At the r2SCAN+U level, barium copper chromium fluoride (Ba₂CuCr₂F₁₄) (space group #15) shows a principal component of the electric field gradient at the barium site of -6.85 ×10²¹ V/m², a η of the EFG at Ba of 0.61, an unsigned quadrupole coupling constant (QCC) of Ba of 39.1 MHz, a position of the highest-frequency peak in the barium NQR spectrum of 20.7 MHz, a principal component of the electric field gradient at the copper site of -16.0 ×10²¹ V/m² and a η of the EFG at Cu of 0.68.
At the r2SCAN level, Pd(PO₄)(OH) (space group #2) shows a principal component of the electric field gradient at the hydrogen site of 2.95 ×10²¹ V/m², a η of the EFG at H of 0.16, an unsigned quadrupole coupling constant (QCC) of H of 0.204 MHz, a position of the highest-frequency peak in the hydrogen NQR spectrum of 0.161 MHz, a principal component of the electric field gradient at the phosphorus site of 1.65 ×10²¹ V/m² and a η of the EFG at P of 0.41.
At the r2SCAN level, Nb₃Ru₃Ge₂Si (space group #157) shows a principal component of the electric field gradient at the silicon site of -2.51 ×10²¹ V/m² and a η of the EFG at Si of 0.00.
According to r2SCAN, manganese palladium germanide (Mn₃Pd₁₂Ge) (space group #123) has a principal component of the electric field gradient at the germanium site of -0.67 ×10²¹ V/m², a η of the EFG at Ge of 0.00, an unsigned quadrupole coupling constant (QCC) of Ge of 3.17 MHz and a position of the highest-frequency peak in the germanium NQR spectrum of 0.529 MHz.
According to r2SCAN+U+rVV10, copper nickel iodide (CuNiI₄) (space group #5) has a principal component of the electric field gradient at the copper site of -1.06 ×10²¹ V/m², a η of the EFG at Cu of 0.33, an unsigned quadrupole coupling constant (QCC) of Cu of 5.63 MHz, a position of the highest-frequency peak in the copper NQR spectrum of 2.87 MHz, a principal component of the electric field gradient at the nickel site of 5.33 ×10²¹ V/m² and a η of the EFG at Ni of 0.65.
At the r2SCAN+rVV10 level, barium strontium indium antimonide (Ba₂SrIn₂Sb₄) (space group #12) shows a principal component of the electric field gradient at the barium site of 3.25 ×10²¹ V/m², a η of the EFG at Ba of 0.45, an unsigned quadrupole coupling constant (QCC) of Ba of 18.6 MHz, a position of the highest-frequency peak in the barium NQR spectrum of 9.59 MHz, a principal component of the electric field gradient at the strontium site of 5.09 ×10²¹ V/m² and a η of the EFG at Sr of 0.13.
At the r2SCAN level, calcium iridium aluminum silicide (CaIrAlSi₂) (space group #119) shows a principal component of the electric field gradient at the calcium site of -0.33 ×10²¹ V/m², a η of the EFG at Ca of 0.00, an unsigned quadrupole coupling constant (QCC) of Ca of 0.324 MHz, a position of the highest-frequency peak in the calcium NQR spectrum of 0.069 MHz, a principal component of the electric field gradient at the aluminum site of 0.00 ×10²¹ V/m² and a principal component of the electric field gradient at the silicon site of 1.11 ×10²¹ V/m².
According to r2SCAN+rVV10, Rb₂AgBrCl₃ (space group #38) has a principal component of the electric field gradient at the rubidium site of 0.58 ×10²¹ V/m², a η of the EFG at Rb of 0.61, an unsigned quadrupole coupling constant (QCC) of Rb of 1.89 MHz, a position of the highest-frequency peak in the rubidium NQR spectrum of 1.00 MHz, a principal component of the electric field gradient at the silver site of 6.35 ×10²¹ V/m² and a η of the EFG at Ag of 0.12.